Simulation summary

diamond(111), with one H on each top C atom, ordered monolayer of the alkene C14H28 (C-H* + R-CH=CH2 → C-CH2CH2R*, R = dodecyl), 3.65 molecules per nm², 1 per cell by rev-vdW-DF2 (remark: this kind of calculation missed its lab check; such tilts were far too large) -> inclination of the molecular tails to the surface normal 51 °
bare Ag(111) substrate, ordered monolayer of the phosphonic acid C11H25O4P (R-PO(OH)2 → RPO3H* + ½ H2, R = 11-hydroxyundecyl), 3.47 molecules per nm², 1 per cell by rev-vdW-DF2 (remark: this kind of calculation missed its lab check; such tilts were far too large) -> inclination of the molecular tails to the surface normal 52 °